Calculated properties

PbGeSi$_{4}$ (#156) by PET-OMAD-S (machine-learned potential) -> Hill shear modulus 29.19 GPa, Young's modulus (Voigt–Reuss–Hill average) 76.28 GPa, stiffness matrix element C11 108.8 GPa, stiffness matrix element C12 44.35 GPa, stiffness matrix element C13 40.69 GPa, stiffness matrix element C33 123.1 GPa
zircon-type BNbO$_{4}$ by r2SCAN -> Hill shear modulus 158.5 GPa, Young's modulus (Voigt–Reuss–Hill average) 399.9 GPa, stiffness matrix element C11 543.4 GPa, stiffness matrix element C12 38.91 GPa, stiffness matrix element C13 193.0 GPa
Sc2Si3 (Imm2) by optB88-vdW -> enthalpy of formation -0.51 eV/atom
CsCu3SSe (P3m1) by HSE06 -> lowest optical phonon frequency at Γ (imaginary shown as negative) 49.30 1/cm
BeCdGe$_{2}$Bi$_{4}$ (#82) by r2SCAN -> lowest optical phonon frequency at Γ (imaginary shown as negative) 32.71 1/cm
In5P4Sb (Imm2), -3.6% biaxial strain in the (100) plane, other dimensions held by PBEsol -> E$_{strained}$ − E$_{unstrained}$ 33.61 meV per atom, half-trace of the in-plane stress tensor (compression negative) -5.975 GPa
ZrCuGeSi (#129) by MS-B86bl -> density of states within about 0.2 eV of the Fermi energy 0.405 states/eV per atom
TaRh$_{2}$ (#63), -3.6% biaxial strain in the (010) plane, other dimensions held by r2SCAN -> average distance from each atom to its closest neighbor 2.616 Å, minimum first-shell coordination distance d$_{min}$ of Ta 2.602 Å, largest Ta–ligand distance in the first coordination shell 3.003 Å